Q: What does PBEsol give for CaAg4PSb [R3m]?
A: The electronic DOS in a window of about ±0.2 eV centered on the Fermi energy is 0.156 states/eV per atom.